Computed values

An O atom (of a hydroxyl; neighbours In at 2.12 Å (which has 6 O), In at 2.14 Å (6 O); H at 0.980 Å; 0.98 Å from the defect) at interstitial H (charge +1; as a hydroxyl; nearest metals Ga at 2.5 Å, Ga at 2.5 Å, In at 2.7 Å, In at 2.7 Å and In at 3.0 Å) in a-InGaZnO4 model prepared by cooling at 3 K/ps (1 eV broadening, energy scale calibrated to ZnO's measured peak) was studied in LAK with a full core hole on r²SCAN geometries (remark: not checked against measurements; a learned potential made the glass), where its oxygen K-edge photoabsorption cross section at peak 1 of 2 equals 1.15 Mb and its X-ray absorption cross-section σ at the 2nd of 2 O K-edge peaks equals 1.09 Mb.